At the VASP (PBEsol, Makov-Payne) level, Sn in Al12Ga36N48 at +1% strain shows a (+1/−1) charge transition level (CTL) depth of -0.749 eV and a defect correlation energy U of 1.57 eV. At the r2SCAN+rVV10 level, MgMo₄B₄ in Pmmn shows an E_f of -0.45 eV atom⁻¹. At the r2SCAN+rVV10 level, BaOsO5 in R32 shows a cell volume per atom of 14.5 Å³ per atom. At the DFT (r2SCAN) level, Tb₂W₂Si₂C in I4/mmm shows a ρ_calc of 9.90 g/cc, a signed distance to the hull of all other phases (positive above) of 142 meV/atom and an electronic density of states at the Fermi level N(EF) of 0.49 per eV per atom. At the DFT (r2SCAN) level, a Mg₄PdPt₄(110) slab in I4/mmm shows a γ_surf of 1.48 J/m². At the DFT (r2SCAN) level, MgAlB₄ in P6/mmm shows a ρ_calc of 2.94 g/cc, a signed distance to the hull of all other phases (positive above) of -30 meV/atom, a cohesive energy of the solid of 5.19 eV atom⁻¹ and an electronic density of states at the Fermi level N(EF) of 0.11 per eV per atom. According to evGW0, orthorhombic perovskite scandium orthoaluminate has a calculated band gap of 8.18 eV. At the Quantum ESPRESSO (PBE, charged gate) level, Br|Si3|H at +1.5% strain with 17×10¹² holes per cm² shows a Stark-effect gap shift ΔEg of 36 meV and a capacitive equivalent oxide thickness (CET) of 1.38 nm. At the DFT (r2SCAN) level, TlCdZrF7 in Cmcm shows a ρ_calc of 5.58 g/cc, a signed distance to the hull of all other phases (positive above) of 2 meV/atom and a cohesive energy of the solid of 4.69 eV atom⁻¹. At the DFT code (PBEsol) level, Si: the Si(001) surface with 1 Ge, 1 P and 3 H added, structure faa519 shows an E_rel (start = 0) of -2.36 eV. According to DFT (PBE), IrBe in Cmcm has a ρ_calc of 15.19 g/cc, a signed distance to the hull of all other phases (positive above) of 78 meV/atom, a cohesive energy of the solid of 6.01 eV atom⁻¹ and an electronic density of states at the Fermi level N(EF) of 0.58 per eV per atom. According to DFT (r2SCAN), Ba3WO6 in Fm-3m has a cell volume per atom of 17.3 Å³ per atom. At the DFT (r2SCAN) level, NiCu₂Zn₃ in P4/mmm shows a magnetic moment of 0.00 μ_B/atom. At the r2SCAN+rVV10 level, ThNH in R-3m shows a cell volume per atom of 15.1 Å³ per atom. According to hybrid DFT (HSE06), BaIn2Te4 in Cccm has a calculated band gap of 1.66 eV. According to r2SCAN+rVV10, HfPd in Pmma has a magnetic moment of 0.00 μ_B/atom.